Simulation summary

Crystal	System	Functional	Remark	Share of the named motion in the band [%]
hydroxylated monoclinic HfO2(-111), with 2.3 terminal OH and 2.3 bridging OH per nm²	band of the Hf-O stretch of OH bonded to two Hf (mixed with the antisymmetric Hf-O stretch of O bonded to three Hf and Mo; one mode per cell) at the reacting site after the step O-H* + MoF6 → O-MoF5* + HF, 1.3 nm² cell	r²SCAN+rVV10	other bonds also changed, which the equation doesn't show; the product may have lower forms; less sure, as it couples to atoms that were held	67
Q³ α-cristobalite SiO$_2$(101) surface (4.9 SiOH nm⁻²)	band of the antisymmetric Hf-Cl stretch of Cl bonded to Hf (mixed with the skeletal bend at Hf bonded to two Cl and three O; 2 modes per cell) at the reacting site after the step O-HfCl3* + iPrOH → O-HfCl2(OiPr)* + HCl (earlier: HfCl4 binds at O-H and loses Cl as HCl), simulation cell of 1.6 nm²	r²SCAN+rVV10	the product may have lower forms; less sure, as it couples to atoms that were held	49
clean Mo(110) surface	band of the bend of CH bonded to two C and two Mo (mixed with the C-C stretch of CH bonded to two C and two Mo; the 3rd highest in wavenumber of 7 such; 2 modes per cell) at the reacting site before the step C5H5* + H* → CpH (earlier: CpH dissociates at a bond to H), simulation cell of 1.1 nm²	r²SCAN+rVV10	-	70
amorphous InGaZnO4 with 6.9 OH per nm²	band of the bend of OH bonded to Ga and In (mixed with the Si-O stretch of O bonded to Ga and Si; one mode per cell) at the reacting site after the step O-H* + O-SiH3* → (O)2SiH2* + H2 (earlier: SiH3(NiPr2) binds at O-H and loses NiPr2 as HNiPr2), 1.2 nm² cell	r²SCAN+rVV10	one small patch, and a learned potential made the glass; the product may have lower forms	48